DFT results

Ca2MnFeO5 (space group Pnma)
functional: r²SCAN+U
computed band gap: 1.36 eV

Na8Tl7Ni8InF48 (space group P312)
functional: HSE
density: 5.05 g/cm³
energy above competing phases: 14 meV/atom

monoclinic Sr7Co6O19 (space group P2/c, No. 13)
functional: HSE
computed band gap: 2.19 eV

Sc2Cu2Si3 (space group Cmcm)
functional: r²SCAN
density: 4.67 g/cm³
energy above competing phases: 2 meV/atom
cohesive energy: 4.90 eV/atom
states at Fermi level: 0.26 per eV per atom

tetragonal BaO2 (space group I4/mmm)
functional: r²SCAN
shear modulus: 40 GPa
Young's modulus: 102 GPa

tetragonal Hf2TiN3(110) surface (space group I4/mmm, No. 139)
functional: r²SCAN
surface energy: 1.60 J/m²

monoclinic Sr3B2S6 (space group C2/c, No. 15)
functional: r²SCAN+rVV10
density: 3.13 g/cm³
energy above competing phases: -10 meV/atom
cohesive energy: 4.98 eV/atom

monoclinic FeSb2Se4(001) surface (space group C2/m, No. 12)
functional: r²SCAN+rVV10
surface energy: 0.22 J/m²